HSE06 predicts that K$_4$NpS$_8$Y$_3$ in R$\bar{3}$m has a calculated VBM–CBM gap of 1.87 eV.
r2SCAN gives LaNbSi$_3$ in P6$_3$/mmc a lightness (L*) of 76, a CIELAB a* of 0.00, a colour coordinate b* of 0.00 and a chroma C* of 0.00.
r2SCAN predicts that La2CCl in R-3m has a n(Cl 3p) per atom summed over filled states of 5.4 and an E$_F$-referenced center of mass of the occupied Cl 3p partial DOS of -6.48 eV.
r2SCAN gives ZnAu2F12 in C2/c a conduction-band effective mass 4° off the bc-plane normal of 3.2 mₑ, an effective electron mass at 4° to the c direction of 5.9 mₑ and a b-axis electron effective mass of 7.0 mₑ.